1. HfNi2Te3 in C2/m, (110) surface, 11.2 Å film: r2SCAN meta-GGA γ_surf 0.50 J/m²
2. Pd₅Zn₄Al(101) surface in P4/mmm, no. 123, film 9.0 angstroms in thickness: HISS (remark: doubtful: it includes the strain energy of another functional's geometry) γ_surf 1.65 J/m²
3. GaAl₃N₂P₂(010) surface in Cm, no. 8, film 5.2 angstroms in thickness: MS-PBEl (remark: doubtful: it includes the strain energy of another functional's geometry) γ_surf 0.64 J/m²
4. MgTiO₃(100) surface in P1̄, no. 2, film 5.0 angstroms in thickness: rigid-ion Morse (force field) γ_surf 0.71 J/m²
5. Co₂PtNiAl₂(110) surface in P4mm, no. 99, film 3.9 angstroms in thickness: MACE-MPA-0 (machine-learned potential) γ_surf 1.87 J/m²
6. scheelite-type LiBiF₄(001) surface, film 11.2 angstroms in thickness: MACE-MPA-0 (machine-learned potential) γ_surf 0.47 J/m²
7. Pd₈Ga₂Ge(001) surface in Immm, no. 71, film 11.4 angstroms in thickness: HSEsol (remark: doubtful: it includes the strain energy of another functional's geometry) γ_surf 1.68 J/m²
8. MgZn₃O₄(110) surface in Cmcm, no. 63, film 11.0 angstroms in thickness: DFT-LDA (remark: doubtful: it includes the strain energy of another functional's geometry) γ_surf 0.93 J/m²
9. Ag₂Zn₈Ga(001) surface in C2/m, no. 12, film 19.0 angstroms in thickness: HSE06 hybrid DFT (remark: doubtful: it includes the strain energy of another functional's geometry) γ_surf 0.90 J/m²
10. Ti₂CoIn(100) surface in C2/m, no. 12, film 6.2 angstroms in thickness: HSE06 hybrid DFT (remark: doubtful: it includes the strain energy of another functional's geometry) γ_surf 1.74 J/m²
11. RbGaP(010) surface in C2/m, no. 12, film 9.9 angstroms in thickness: DFT (PBEsol) γ_surf 0.43 J/m²
12. TaB₂(100) surface in I4₁/amd, no. 141, film 4.8 angstroms in thickness: PET-MAD-S 1.6 (machine-learned potential) γ_surf 2.81 J/m²
13. Y₂Al₃Si₂(001) surface in C2/m, no. 12, film 19.3 angstroms in thickness: mBEEF (remark: doubtful: it includes the strain energy of another functional's geometry) γ_surf 1.15 J/m²
14. Cs₂UO₄(100) surface in I4/mmm, no. 139, film 8.7 angstroms in thickness: r2SCAN meta-GGA γ_surf 0.52 J/m²
15. Mg₂CdHgSe₄(010) surface in Cm, no. 8, film 10.7 angstroms in thickness: r2SCAN+rVV10+SOC (remark: doubtful: it includes the strain energy of another functional's geometry) γ_surf 0.50 J/m²
16. WP₄(001) surface in C2/c, no. 15, film 8.1 angstroms in thickness: rMS-RPBEl (remark: doubtful: it includes the strain energy of another functional's geometry) γ_surf 0.99 J/m²
17. Hf₄ZrC₅(110) surface in I4/m, no. 87, film 5.2 angstroms in thickness: PET-OMat-S (machine-learned potential) γ_surf 2.69 J/m²
18. In2S2Se in C2/c, (001) surface, 11.9 Å film: PET-OMAD-S (machine-learned potential) γ_surf 0.11 J/m²
19. Nb5CrMn4 in P4/mmm, (110) surface, 8.6 Å film: DFT (PBEsol) γ_surf 2.86 J/m²
20. CsLiCu₂Br₄(001) surface in I222, no. 23, film 13.5 angstroms in thickness: HSE06 hybrid DFT γ_surf 0.06 J/m²
21. RbCuTe3 in C2/c, (001) surface, 15.4 Å film: vdW-DF3-opt2 (remark: doubtful: it includes the strain energy of another functional's geometry) γ_surf 0.35 J/m²
22. Sc₂SbSe(112̄0) surface in P6̄m2, no. 187, film 7.9 angstroms in thickness: DFT (PBEsol) γ_surf 1.00 J/m²
23. Cs₂SnBr₄I₂(101) surface in I4/mmm, no. 139, film 12.8 angstroms in thickness: HSE06 hybrid DFT γ_surf 0.05 J/m²
24. Y₄AgIn(110) surface in P4/mmm, no. 123, film 7.5 angstroms in thickness: HSE06 hybrid DFT (remark: doubtful: it includes the strain energy of another functional's geometry) γ_surf 0.90 J/m²
25. Pd₈AuSn₂(001) surface in Immm, no. 71, film 12.0 angstroms in thickness: DFT (PBEsol) γ_surf 1.63 J/m²
26. Ni₃AuSb₈(0001) surface in R3̄, no. 148, film 3.6 angstroms in thickness: DFT (PBEsol) γ_surf 0.60 J/m²
27. Sc₂CuGa₂(100) surface in P4/mbm, no. 127, film 9.7 angstroms in thickness: DFT-LDA (remark: doubtful: it includes the strain energy of another functional's geometry) γ_surf 1.90 J/m²
28. Ni₂In₂Bi(112̄0) surface in P3m1, no. 156, film 6.6 angstroms in thickness: DFT (PBEsol) γ_surf 0.80 J/m²
29. Nb₂MoGa₂(101) surface in P4/mbm, no. 127, film 10.9 angstroms in thickness: DFT (PBEsol) γ_surf 2.54 J/m²
30. corundum-type In₂O₃(112̄0) surface in R3̄c, no. 167, film 5.5 angstroms in thickness: r2SCAN meta-GGA γ_surf 1.46 J/m²
31. La2PtAs2 in P63/mmc, (10-10) surface, 11.3 Å film: PET-OMat-S (machine-learned potential) γ_surf 1.15 J/m²
32. Na2SrO2 in P-3m1, (11-20) surface, 9.4 Å film: MACE-MPA-0+D3(BJ) (machine-learned potential) γ_surf 1.07 J/m²